{"compound": "interstitial H in amorphous In-Ti oxide (In:Ti = 5:1)", "method": "DD-PBE0", "remark": "a learned potential made the glass; not checked against measurements", "site-to-site standard deviation of the minimum single-hop proton migration barrier to another O, q = +1 [eV]": 0.31}